Computed values

| Crystal | Space group | Theory | Result |
|---|---|---|---|
| FeNiPt | Cm | HSE06 hybrid DFT | calculated energy band gap 0.00 eV |
| ZrS<sub>2</sub> (zirconium(IV) sulfide) | No. 12 | r2SCAN meta-GGA | average Bader volume per Zr atom 12.5 Å^3; average Bader volume per S atom 28.6 Å^3 |
| PtNiMgSc | No. 216 | r2SCAN meta-GGA | reflectivity for light of wavelength 450 nm 37 %; reflectivity for light of wavelength 550 nm 49 %; reflectivity for light of wavelength 633 nm 58 %; reflectivity for light of wavelength 650 nm 60 % |
| AgPd<sub>2</sub>Mg<sub>5</sub> | No. 55 | r2SCAN meta-GGA | interband contribution to ε<sub>2</sub> at 3 eV 6.3; interband contribution to ε<sub>2</sub> at 5 eV 2.8 |
| Sb<sub>3</sub>AsSe<sub>6</sub> | No. 11 | r2SCAN+rVV10 | average volume per atom 27.9 Å³ per atom |
| TlBS3 | Cc | r2SCAN meta-GGA | effective mass of holes at 6° to the a-axis 1.1 m0; m<sub>h</sub>* along b 1.6 m0; m<sub>h</sub>* (6° from c*) 3.5 m0 |
| K2Zn5As4 | Cmcm | r2SCAN meta-GGA | Zn–As nearest-neighbor distance 2.45 Å; K–As nearest-neighbor distance 3.36 Å |
| PaAgSbN | P4/nmm | r2SCAN meta-GGA | Re ε<sub>r</sub> at 633 nm wavelength 9.8; Im(ε) at 633 nm 24 |
| Ga<sub>5</sub>Mn<sub>2</sub>Zr | No. 139 | r2SCAN meta-GGA | electronic DOS at the Fermi energy 0.31 per eV per atom |
| La<sub>6</sub>As<sub>3</sub>P<sub>2</sub>O | No. 12 | r2SCAN+rVV10 | ρλ along the worst axis 46.7 ×10⁻¹⁶ Ω m² |
| TiTa2Ge2 | P4/mbm | r2SCAN meta-GGA | width of the hyperbolic region 0.00 eV; average interband contribution to Im(ε) in the 800–2500 nm range 43 |
| Ca<sub>2</sub>SrBa<sub>4</sub> | No. 166 | r2SCAN meta-GGA | Bader partial charge averaged over Ba sites 0.31 e; Bader partial charge averaged over Sr sites 0.07 e; Bader partial charge averaged over Ca sites -0.59 e |